Calculated properties

SrNiRuSiGe (C2221); PET-OMat-S (machine-learned potential); enthalpy of formation: -0.55 eV/atom
BeCd4S4Se (R3m); DFT-r2SCAN; enthalpy of formation: -0.78 eV/atom